DFT-r2SCAN run on amorphous oxide of Ga and Zn in the atomic ratio 1:1, Zn atom (bonded to 4 O; 3.96 Å from the defect) (the higher in shift of 2 such) at an O vacancy holding one H (charge +1; as H on metal; the missing O was bonded to 3 Ga; nearest metals Ga at 1.9 Å, Ga at 2.4 Å, Ga at 2.8 Å, Zn at 2.9 Å and Zn at 3.4 Å) (remark: not checked against measurements; a learned potential made the glass; without the cell's charged background, about 0.2 eV higher per unit of positive charge; with the core hole its sign may differ) finished: initial-state Zn 1s binding-energy shift (relative to its element's mean in the defect-free film) = 0.14 eV, initial-state Zn 1s binding-energy shift (relative to the same atom without the defect) = 0.05 eV
DFT-r2SCAN run on amorphous oxide of In and Zn in the atomic ratio 1:3, Zn atom (neighbours O at 1.80, 1.86 and 2.05 Å; nearest metal Zn at 3.01 Å; 2.32 Å from the defect) at an O vacancy (charge +2; the missing O was bonded to 1 In and 3 Zn; nearest metals Zn at 2.3 Å, Zn at 2.3 Å, Zn at 2.5 Å, In at 2.5 Å and Zn at 3.1 Å) (remark: not checked against measurements; a learned potential made the glass; includes a lasting rearrangement of the glass; without the cell's charged background, about 0.2 eV higher per unit of positive charge; with the core hole its sign may differ) finished: initial-state Zn 1s binding-energy shift (relative to its element's mean in the defect-free film) = 0.84 eV, initial-state Zn 1s binding-energy shift (relative to the same atom without the defect) = 0.97 eV